Simulation summary

Task: estimate the vdW-DF2 result for a neutral Pd vacancy in Ba2YPdO6 (space group Fm-3m) (40-atom cell).
Answer: near-Fermi-level density of states (DOS, window half-width ≈ 0.4 eV) 0.981 states/eV per atom

Q: What does HSE06 give for Ni2ZnAl2 (space group P4/mbm)?
A: The near-Fermi-level density of states (DOS, window half-width ≈ 0.4 eV) is 0.174 states/eV per atom.

Task: estimate the PBEsol result for an antimony-for-germanium substitution (SbGe) (6-fold site) in Ca3Mg4Ge4 (space group C2/m) (1 in 12).
Answer: near-Fermi-level density of states (DOS, window half-width ≈ 0.4 eV) 0.201 states/eV per atom

Q: What does rev-vdW-DF2 give for GaBPSb (space group Cm)?
A: The near-Fermi-level density of states (DOS, window half-width ≈ 0.4 eV) is 0.072 states/eV per atom.

Task: estimate the r²SCAN result for W substituting for Mo in MoNi5 (space group P-62m) (1 in 6).
Answer: near-Fermi-level density of states (DOS, window half-width ≈ 0.4 eV) 1.079 states/eV per atom

Task: estimate the HSE06+D3(BJ) result for a phosphorus-for-sulfur substitution (PS) (site 3 of 3) in ordered SnS0.75Se0.75Te0.5 (space group Pm) (1 in 6).
Answer: near-Fermi-level density of states (DOS, window half-width ≈ 0.4 eV) 0.138 states/eV per atom

Q: What does r²SCAN+SOC give for Ca2ZnGa4Al3 (space group C222)?
A: The near-Fermi-level density of states (DOS, window half-width ≈ 0.4 eV) is 0.205 states/eV per atom.

Q: What does r²SCAN give for a neutral Au-on-Nb antisite (site 2 of 7) in Nb13Au3 (space group Amm2) (32-atom cell)?
A: The near-Fermi-level density of states (DOS, window half-width ≈ 0.4 eV) is 0.814 states/eV per atom.

Q: What does HSE06 give for an iodine-for-bromine substitution (IBr) (site 2 of 3) in La4AuBr5 (space group C2/m) (1 in 15)?
A: The near-Fermi-level density of states (DOS, window half-width ≈ 0.4 eV) is 0.398 states/eV per atom.

Task: estimate the r²SCAN result for a neutral bismuth vacancy (VBi) in Ti4CoBi2 (space group C2/c) (28-atom cell).
Answer: near-Fermi-level density of states (DOS, window half-width ≈ 0.4 eV) 1.022 states/eV per atom

Task: estimate the r²SCAN result for a neutral V vacancy in Hf2Nb2VC5 (space group R-3m) (40-atom cell).
Answer: near-Fermi-level density of states (DOS, window half-width ≈ 0.4 eV) 0.257 states/eV per atom

Q: What does PBEsol give for a neutral gold-on-palladium antisite defect (AuPd) in CrPdAu2 (space group P4/mmm) (32-atom cell)?
A: The near-Fermi-level density of states (DOS, window half-width ≈ 0.4 eV) is 0.641 states/eV per atom, the degree of spin polarisation around EF is 78.02 %, the M_tot per cell is 33.58 μ_B and the maximum spin magnetic moment on a single atom is 3.619 μ_B.

Task: estimate the HSE12s result for Ti3MoC3 (space group Cmcm).
Answer: near-Fermi-level density of states (DOS, window half-width ≈ 0.4 eV) 0.258 states/eV per atom

Q: What does HISS give for CoPd5HfGe4 (space group Amm2)?
A: The near-Fermi-level density of states (DOS, window half-width ≈ 0.4 eV) is 0.279 states/eV per atom.

Q: What does r²SCAN+SOC give for Pt4ZnAu3 (space group Fmm2)?
A: The near-Fermi-level density of states (DOS, window half-width ≈ 0.4 eV) is 0.621 states/eV per atom and the mixing energy relative to PtZn and PtAu in the Pmmn structure is -12.81 meV/atom.

Q: What does r²SCAN give for a neutral palladium vacancy (VPd) (site 2 of 5) in MgSc3Pd12 (space group P4/mmm) (32-atom cell)?
A: The near-Fermi-level density of states (DOS, window half-width ≈ 0.4 eV) is 0.664 states/eV per atom.

Task: estimate the rVV10 result for O substituting for S (site 1 of 3) in Pt3TeS3Se2 (space group P3m1) (1 in 12).
Answer: near-Fermi-level density of states (DOS, window half-width ≈ 0.4 eV) 0.248 states/eV per atom

Q: What does r²SCAN+rVV10 give for a neutral titanium vacancy (VTi) in YTi2Al4 (space group I4/mmm) (28-atom cell)?
A: The near-Fermi-level density of states (DOS, window half-width ≈ 0.4 eV) is 0.830 states/eV per atom.

Task: estimate the r²SCAN result for a hafnium-for-zirconium substitution (HfZr) (next to 12 Zr) in MgZr3 (space group P4/mmm) (1 in 27).
Answer: near-Fermi-level density of states (DOS, window half-width ≈ 0.4 eV) 0.915 states/eV per atom

Q: What does LDA give for BaSrCu3O5 (space group Amm2)?
A: The near-Fermi-level density of states (DOS, window half-width ≈ 0.4 eV) is 0.327 states/eV per atom.

Q: What does PBEsol give for a silver-for-zinc substitution (AgZn) in SrPtCuZn (space group R3m) (1 in 8)?
A: The near-Fermi-level density of states (DOS, window half-width ≈ 0.4 eV) is 0.385 states/eV per atom.

Task: estimate the r²SCAN result for Ti3Ni (space group P6_3/mmc).
Answer: near-Fermi-level density of states (DOS, window half-width ≈ 0.4 eV) 1.284 states/eV per atom

Task: estimate the HISS result for La2Cu4Ga3Sn (space group C222).
Answer: near-Fermi-level density of states (DOS, window half-width ≈ 0.4 eV) 0.410 states/eV per atom

Task: estimate the BEEF-vdW result for a cadmium-for-silver substitution (CdAg) in Au3Ag2In3 (space group P6_3/mcm) (1 in 8).
Answer: near-Fermi-level density of states (DOS, window half-width ≈ 0.4 eV) 0.298 states/eV per atom

Q: What does OFR2 give for SnGe4Si9 (space group R3m)?
A: The near-Fermi-level density of states (DOS, window half-width ≈ 0.4 eV) is 0.076 states/eV per atom.

Task: estimate the OFR2 result for a silver-for-palladium substitution (AgPd) (7-fold site) in Sr3PtPd8 (space group C2/m) (1 in 24).
Answer: near-Fermi-level density of states (DOS, window half-width ≈ 0.4 eV) 0.623 states/eV per atom

Q: What does HSE12s give for a cadmium-for-magnesium substitution (CdMg) (next to 2 Bi and 10 Mg) in Mg14MnBi (space group P-6m2) (1 in 42)?
A: The near-Fermi-level density of states (DOS, window half-width ≈ 0.4 eV) is 0.380 states/eV per atom, the degree of spin polarisation around EF is -10.76 %, the M_tot per cell is 13.88 μ_B and the maximum spin magnetic moment on a single atom is 4.786 μ_B.

Task: estimate the HSE06 result for Mn5Te6 (space group R-3) (remark: doubtful: it relaxed to a cell whose proportions differ from the given one's by over 8%).
Answer: near-Fermi-level density of states (DOS, window half-width ≈ 0.4 eV) 0.350 states/eV per atom, degree of spin polarisation around EF 98.47 % and maximum spin magnetic moment on a single atom 4.628 μ_B

Task: estimate the r²SCAN result for Be substituting for Cr (12-fold site) in Cr (space group Pm-3n) (1 in 32).
Answer: near-Fermi-level density of states (DOS, window half-width ≈ 0.4 eV) 0.738 states/eV per atom

Q: What does r²SCAN+D3(BJ)-ATM give for SrIrSi (space group P2_13)?
A: The near-Fermi-level density of states (DOS, window half-width ≈ 0.4 eV) is 0.556 states/eV per atom.

Q: What does MGGAC give for ordered Hf2.5Zr0.5VN4 (space group P4mm)?
A: The near-Fermi-level density of states (DOS, window half-width ≈ 0.4 eV) is 0.478 states/eV per atom.

Task: estimate the r²SCAN result for an indium-for-gold substitution (InAu) (6-fold site) in Ni3Au3Te8 (space group R-3m) (1 in 6).
Answer: near-Fermi-level density of states (DOS, window half-width ≈ 0.4 eV) 0.576 states/eV per atom